In4Bi3N [P-43m]; optPBE-vdW; cell volume per atom 33.0 Å³ per atom
hexagonal diamond Sn; GGA-PBEsol; mean density of states in a window of roughly ±0.2 eV centred on E_F 0.053 states/eV per atom
SnZn3TeSe3 [Pm]; r²SCAN (remark: without LO-TO splitting); highest phonon wavenumber at q = 0 (without LO–TO splitting) 224 cm⁻¹
ε-TiO, -2.4% biaxial strain in the (10-10) plane, other dimensions held; DFT-LDA; mean density of states in a window of roughly ±0.2 eV centred on E_F 0.131 states/eV per atom; E(ε) − E(0) 23.42 meV atom⁻¹; mean biaxial stress (tension positive) -16.87 GPa
AgAlSe2 [R-3m]; DD-RSH-CAM; calculated band-gap energy 2.04 eV; vs experiment: AgAlSe2 (chalcopyrite, I-42d): band gap 2.55 eV
Ta2Pt2In [I4/mmm]; PET-OMAD-S (machine-learned potential); cell volume per atom 17.5 Å³ per atom
Au3Cu [Pm-3m], -4.5% uniaxial strain along [111]; r²SCAN+D3(BJ); σ (uniaxial, tension positive) -5.920 GPa
ScZrRu2 [I4/mmm]; r²SCAN+rVV10; cell volume per atom 16.6 Å³ per atom
BaSr7Si16 [Pm]; vdW-DF3-opt1; calculated band-gap energy 0.64 eV
infinite-layer CaFeO2 [P4/mmm], on the lattice of CaCuO2; r²SCAN; average nearest-neighbour interatomic distance 2.059 Å; mean distance d_avg of the 4 nearest atoms from the Fe site 1.916 Å
Ta2MoN3 [R32]; DFT-LDA; mean density of states in a window of roughly ±0.4 eV centred on E_F 0.370 states/eV per atom
CrAu3 [Pm-3m], on the lattice of CrIr3; r²SCAN; mean density of states in a window of roughly ±0.2 eV centred on E_F 0.358 states/eV per atom; average Fermi velocity 5.264 10⁵ m/s; electron spin polarization in an energy window around E_F -14.16 %; highest spin moment of any atom 3.855 Bohr magnetons
IrPt [Pm-3m]; DFT-LDA; cell volume per atom 14.7 Å³ per atom
Sr6Bi3IBr2 [C2/m], +3% biaxial strain in the (001) plane; GGA-PBEsol; calculated E_g (direct) 0.729 eV
ScW2Al4 [I4/mmm]; SevenNet-0 (machine-learned potential); lowest zone-center optical phonon frequency (negative if imaginary) 73.78 cm⁻¹
Mg3BN3 [P4/mmm], +1.6% biaxial strain in the (001) plane; PBEsol on HSE06 bands + SOC; mean mobility of electrons over crystal directions at 300 K 161.4 cm² V⁻¹ s⁻¹; mean electron mobility in the plane of strain at 300 K 193.5 cm² V⁻¹ s⁻¹; out-of-plane component of the electron mobility μ_n under in-plane strain (300 K) 97.38 cm² V⁻¹ s⁻¹